Calculated properties

At the r2SCAN+U level, monoclinic Mg4W2O9 (C2/c) shows a crystallographic density Dx of 6.30 g/cc and a formation energy ΔEcp relative to the most competing phases of 64 meV/atom. At the r2SCAN+U level, monoclinic CuPtO3 (C2/m) shows a crystallographic density Dx of 9.47 g/cc and a formation energy ΔEcp relative to the most competing phases of -7 meV/atom. At the r2SCAN level, trigonal CaNb2CN2 (P-3m1) shows a crystallographic density Dx of 6.22 g/cc, an E_coh of 6.52 eV atom⁻¹ and a DOS at EF of 0.184 per eV per atom. According to PBEsol, trigonal Sc4AsSe3 (P-3m1) has a crystallographic density Dx of 5.16 g/cc, a formation energy ΔEcp relative to the most competing phases of -2 meV/atom and a DOS at EF of 0.42 per eV per atom. At the r2SCAN level, trigonal MgCu6Zn5 (P-3m1) shows a crystallographic density Dx of 7.92 g/cc, a formation energy ΔEcp relative to the most competing phases of 28 meV/atom, an E_coh of 2.80 eV atom⁻¹ and a DOS at EF of 0.24 per eV per atom. At the r2SCAN level, orthorhombic Cr3Al2Ge4 (Pmmn) shows a crystallographic density Dx of 5.89 g/cc, a formation energy ΔEcp relative to the most competing phases of 80 meV/atom, an E_coh of 3.71 eV atom⁻¹ and a DOS at EF of 0.47 per eV per atom. According to r2SCAN, orthorhombic TiGeO4 (Cmmm) has a crystallographic density Dx of 5.17 g/cc, a formation energy ΔEcp relative to the most competing phases of 15 meV/atom and an E_coh of 5.88 eV atom⁻¹. According to r2SCAN+U, monoclinic Na5Cu3Ti4O12 (C2/m) has a crystallographic density Dx of 4.18 g/cc and a formation energy ΔEcp relative to the most competing phases of 7 meV/atom. According to r2SCAN, cubic Ac3Sb2S2 (I213) has a crystallographic density Dx of 7.59 g/cc, a formation energy ΔEcp relative to the most competing phases of 139 meV/atom, an E_coh of 4.89 eV atom⁻¹ and a DOS at EF of 0.46 per eV per atom. At the r2SCAN+rVV10 level, cubic Tl3NbS4 (I-43m) shows a crystallographic density Dx of 6.22 g/cc, a formation energy ΔEcp relative to the most competing phases of -38 meV/atom and an E_coh of 4.04 eV atom⁻¹. At the r2SCAN level, hexagonal Y4InN3 (P63/mmc) shows a crystallographic density Dx of 5.95 g/cc, a formation energy ΔEcp relative to the most competing phases of 31 meV/atom, an E_coh of 5.75 eV atom⁻¹ and a DOS at EF of 0.23 per eV per atom. At the r2SCAN level, cubic PtTl2 (Fm-3m) shows a crystallographic density Dx of 13.60 g/cc, a formation energy ΔEcp relative to the most competing phases of 5 meV/atom, an E_coh of 3.41 eV atom⁻¹ and a DOS at EF of 0.349 per eV per atom.